crystal	space group	system	theory	remark	result	experiment
MnCu3La2Ge4	#21	silicon substitutional on germanium (site 1 of 3), 1-in-12 replacement	r2SCAN	-	substitution energy 0.03 eV	-
CuBa2GeSi2	#69	neutral vacant barium site (next to 2 Cu, 2 Ge and 8 Si), calculated in a cell of 24 atoms	MS-B86bl	-	average DOS within approximately ±0.4 eV of the Fermi level 0.402 states/eV per atom	-
WTa2Ge6	#21	(001) surface, d_slab = 20.1 Å	r2SCAN	-	calculated energy gap 0.00 eV	-
AlCuMg2	#99	(110) surface, d_slab = 4.2 Å	r2SCAN	-	work function φ 3.99 eV	-
AlAu2Ca2	#15	(100) surface, d_slab = 14.8 Å	PBEsol	-	average DOS within approximately ±0.2 eV of the Fermi level 0.517 states/eV per atom	-
Bi2Ni2HfMg	#122	(110) surface, d_slab = 4.4 Å	HISS	-	ionisation energy 4.18 eV	-
caesium bromide (CsBr)	#194	(11-20) surface, d_slab = 12.4 Å	MS2	-	ionisation energy 5.22 eV	CsBr (Pm-3m): ionisation energy = 7.29 eV (photoelectric threshold)
Sc2In2Ga3N7	Cm	-	BEEF-vdW	doubtful	hole conductivity effective mass (directional harmonic mean) 0.710 m_0	-
ordered AgCNTe0.25S0.75	#6	-	r2SCAN	-	mass density 3.645 g/cm³; avg. NN distance r_NN 1.569 Å; a-axis length 7.122 Å; b-axis lattice constant 4.325 Å; c-axis lattice parameter 11.23 Å; interaxial angle β in the conventional cell 90.58 degrees	-
Ni3Pt2Co	#164	(10-10) surface, d_slab = 9.1 Å	LDA	-	average DOS within approximately ±0.2 eV of the Fermi level 1.524 states/eV per atom; spin polarization near the Fermi level -68.71 %; highest spin moment of any atom 1.979 Bohr magnetons	-
Ni5GeSi	P4/mmm	neutral Ge vacancy, 28-atom cell, from the pure elements	PBEsol	-	energy of formation 4.05 eV	-
ZrTiMn4	P-3m1	(10-10) surface, 4.1 Å film	r2SCAN	doubtful	average DOS within approximately ±0.2 eV of the Fermi level 0.797 states/eV per atom; spin polarization near the Fermi level -6.37 %; highest spin moment of any atom 3.750 Bohr magnetons	-
Ta2NiAl3	R-3m	Pb substituting for Al, 1 in 12	optPBE-vdW	-	substitution energy 2.91 eV	-
GaRhSb	#216	-	r2SCAN	-	atomic volume 19.2 Å^3/atom	-
ZnMg2O3	#65	(010) surface, d_slab = 12.7 Å	N12-SX	-	E_vac − E_CBM 1.88 eV	-
Hf3TiS3Se5	Pm	-	r2SCAN+D3(BJ)	-	ΔH_f -1.60 eV atom⁻¹	-
W3TaS7Te	#1	iodine substitutional on sulfur (site 3 of 7), 1-in-14 replacement	LDA	-	average DOS within approximately ±0.4 eV of the Fermi level 0.189 states/eV per atom	-
AlIr2HfSr	#119	zirconium substitutional on hafnium, 1-in-5 replacement	PBEsol	-	average DOS within approximately ±0.4 eV of the Fermi level 0.505 states/eV per atom	-
delafossite silver aluminium oxide	#166	(10-10) surface, d_slab = 4.2 Å	PET-MAD-S 1.6 (machine-learned potential)	-	E_surf 2.52 J m-2	-
ordered Hf0.75Ti0.25NiSi	#215	-	PBEsol	-	K_0 168 GPa	-
PdCo2FeB4	#2	-	HSE06	-	calculated energy gap 0.00 eV	-
NbHf2Te2	#139	freestanding sheet, 2-layer	SCAN+rVV10	doubtful	average DOS within approximately ±0.2 eV of the Fermi level 0.526 states/eV per atom	-
TiTa8	I4/mmm	(100) surface, 4.9 Å film	HSEsol	-	work function φ 3.79 eV	-
GaCoFeSi	#216	-	PBEsol	-	a-axis length 5.575 Å; mass density 8.149 g/cm³; avg. NN distance r_NN 2.414 Å; shortest interatomic distance d_min 2.414 Å	-